Computed values

crystal; symmetry; case; theory; E_vac − E_VBM [eV]; expt.
AgSbTeO6; Imma; (011) surface; DFT-r2SCAN; 5.63; -
H3InO3(02-21) surface; R-3; -; r2SCAN+rVV10; 6.28; -
ordered K0.5Na0.5RuO3(2 0 1) surface; P4/mmm; -; DFT-r2SCAN; 4.65; -
cinnabar-type HgSe(10-10) surface; P3221; -; r2SCAN+rVV10; 5.68; HgSe (F-43m): ionisation energy = 5.8 eV (photoelectric threshold)
Sb2Sn2Sr(0001) surface; R-3m; -; r2SCAN+rVV10; 3.80; -
As2Se3(1 0 0) surface; C2/m; -; r2SCAN+rVV10; 5.29; -
BaGeTe4Tl2(1 1 0) surface; I-42m; -; DFT-r2SCAN; 4.61; -
AlO4P(1 0 1) surface; I41/amd; -; DFT-r2SCAN; 7.35; -
GeSeS2; P212121; (110) surface; DFT-r2SCAN; 5.84; -
AsFeNa(0 0 1) surface; P4/nmm; -; DFT-r2SCAN; 1.83; -
Cs2F6Xe(1 0 0) surface; Cmce; -; DFT-r2SCAN; 5.95; -
AsSb(1 0 0) surface; Pnma; -; r2SCAN+rVV10; 4.35; -
Mn5O12Si(1 1 -1) surface; P-1; -; r2SCAN+U; 7.49; -
Ag2CF6O2Ru(0 0 1) surface; P-1; -; DFT-r2SCAN; 6.17; -
F6NaNb(1 0 0) surface; Fm-3m; -; DFT-r2SCAN; 10.33; -
Ag3SbS4; I-42m; (001) surface; r2SCAN+rVV10; 5.62; -
BiPO4; P213; (100) surface; DFT-r2SCAN; 7.29; -
O3-NaCoO2; R-3m; (10-14) surface, no spin; DFT-r2SCAN; 3.71; -
La2CuNiO5; C2/c; (011) surface; r2SCAN+U; 4.48; -
BiGaO3(1 3 2) surface; Cmcm; -; DFT-r2SCAN; 5.92; -
ordered In0.25Al0.75N(0 1 0) surface; Cm; -; DFT-r2SCAN; 5.59; -
anti-CdCl2-type Cs2O(0001) surface; -; -; DFT-r2SCAN; 1.65; -
MnO3Tc(0001) surface; R-3; -; r2SCAN+U; 4.33; -
K3BSe3; P21/m; (001) surface; r2SCAN+rVV10; 3.60; -